Calculated properties

Compound, Case, Method, Remark, "Formation energy at the most stable site (charge -1, as a hydroxyl beside two trapped electrons) [eV]"
H interstitial in an amorphous In-W mixed oxide (In:W = 14:1 by moles of metal), "number of atoms: 156, sample index: 2, Fermi level: CBM, reference: ½H2", hybrid DFT (HSE06), a learned potential made the glass; not checked against measurements; includes a lasting rearrangement of the glass, 0.14